GGA-PBEsol run on Au2AgZn, (110)-oriented film, about 10 Å thick, with Cu for the outermost Ag (remark: doubtful) finished: electronic DOS in a window of about ±0.2 eV centered on the Fermi energy = 0.233 states/eV per atom
r²SCAN run on NiPt, (001)-oriented film, about 8 Å thick, with Fe for the outermost Ni finished: electronic DOS in a window of about ±0.2 eV centered on the Fermi energy = 0.753 states/eV per atom, degree of spin polarisation around EF = -59.46 %, highest spin magnetic moment among all atomic sites = 3.417 Bohr magnetons
WC run on CsSnSb (P63mc) finished: electron band mass = 0.59 m_0
r²SCAN+rVV10 run on Ba3NiRu2Ir3Sb6 (F222) finished: electronic DOS in a window of about ±0.4 eV centered on the Fermi energy = 0.571 states/eV per atom
PET-OMat-S (machine-learned potential) run on LuMnRuSi2 (I-4m2) finished: V/N = 16 Å3/atom
HSE run on Mg2Rh5B2Ge (P4/mbm) finished: electronic DOS in a window of about ±0.4 eV centered on the Fermi energy = 0.147 states/eV per atom
v2-sregTM run on Ti2MoNi9 (P4/mmm), neutral nickel vacancy (V_Ni) (site 1 of 4), 48-atom cell finished: electronic DOS in a window of about ±0.4 eV centered on the Fermi energy = 0.986 states/eV per atom
GAM run on Ga2Al2PSbAs2 (Pm) finished: V/N = 25 Å3/atom
r²SCAN+rVV10 run on β-PbO2 (P42/mnm), Mg substituting for Pb, 1 in 8 finished: substitution energy = 0.0 eV
r²SCAN run on Zr4Au4Al3Ga (P-43m) finished: ΔEf = -0.7 eV atom⁻¹
HISS+SOC run on InGa4AsSb4 (Imm2), (100) surface plane, 8.7 Å film finished: electron affinity (EA) = 3.8 eV
GGA-PBEsol run on PuAl4 (Imma) (remark: not the ground state) finished: cell parameter a = 4.393 Å, length of lattice vector b = 6.095 Å, length of lattice vector c = 13.69 Å, crystal density = 6.379 g cm⁻³, average nearest-neighbor distance = 2.759 Å, shortest interatomic distance = 2.604 Å; vs observed: density = 6.117 g/cm³ (X-ray density)
HSE run on IrCu (C2/m) (remark: doubtful: it includes the strain energy of another functional's geometry) finished: ΔEf = 0.2 eV atom⁻¹
optB86b-vdW run on WNi3 (I4/mmm), (100) surface plane, 7.1 Å film finished: vacuum work function = 5.1 eV
OFR2 run on Sc2Pd5Al (Pbam), neutral palladium vacancy (V_Pd) (next to 2 Al, 6 Pd and 4 Sc), 32-atom cell finished: electronic DOS in a window of about ±0.4 eV centered on the Fermi energy = 0.476 states/eV per atom
GGA-PBEsol run on α-quartz silica (P3121), neutral silicon vacancy (V_Si), 27-atom cell finished: average nearest-neighbor outward relaxation at the defect site = -0.150 Å, maximum atomic displacement in the host lattice = 0.529 Å
LDA run on Li2CdSiTe2Se2 (C2) finished: V/N = 26 Å3/atom
HISS run on LaCu2P2 (P-3m1) finished: theoretical electronic band gap = 0.0 eV
HSE run on LaYIn6 (P4/mmm) finished: electronic DOS in a window of about ±0.4 eV centered on the Fermi energy = 0.388 states/eV per atom
MACE-MPA-0 (machine-learned potential) run on CdHg2ZnTe4 (P-42m), neutral zinc-on-mercury antisite (Zn_Hg), 32-atom cell, from the pure elements finished: defect formation energy = -0.5 eV
r²SCAN run on Sr2Bi2O2Te3 (C2/m) finished: cell parameter a = 14.43 Å, length of lattice vector b = 4.298 Å, length of lattice vector c = 9.745 Å
GGA-PBEsol run on Y6As3TeS2 (C2/m) (remark: doubtful: it relaxed to a cell whose proportions differ from the given one's by over 8%) finished: electronic DOS in a window of about ±0.4 eV centered on the Fermi energy = 0.327 states/eV per atom
GGA-PBEsol run on In5As2Sb3 (Imm2) finished: K0 = 47 GPa
r²SCAN+D4 run on BaBePH (P3m1), (11-20) surface, 9.9 Å film finished: electron affinity (EA) = 2.1 eV
HSE run on MgSc2Zn (P4/mmm), (110) surface plane, 7.0 Å film finished: theoretical electronic band gap = 0.0 eV
GGA-PBEsol run on Ta4Mo3 (R3m), (11-20) surface plane, 11.3 Å film finished: electronic DOS in a window of about ±0.2 eV centered on the Fermi energy = 0.826 states/eV per atom
GGA-PBEsol run on Au3Ag2CuIn2 (Cm) finished: frequency of the lowest Γ-point optical mode (negative values denote imaginary frequencies) = 28.67 1/cm
GGA-PBEsol run on AgCuHgSiS4 (I-4), (100) surface plane, 8.3 Å film finished: γ_surf = 0.6 J/m2
DD-RSH-CAM run on InGa4AlSb6 (P2), phosphorus substitutional on antimony (P_Sb) (next to 1 Al, 2 Ga and 1 In), 1 in 24 finished: theoretical width of the largest electronic gap close to EF = 0.703 eV, theoretical gap between the highest occupied and lowest unoccupied levels = 0.703 eV
r²SCAN run on Ba3Sr (Cmcm), (001) surface plane, 6.8 Å film finished: electronic DOS in a window of about ±0.2 eV centered on the Fermi energy = 1.298 states/eV per atom
r²SCAN run on PtAuAl4 (P4/mmm), neutral Au vacancy, 24-atom cell, from the pure elements finished: defect formation energy = 3.1 eV
HSE run on Pb3SSe2 (P21/m) finished: V/N = 28 Å3/atom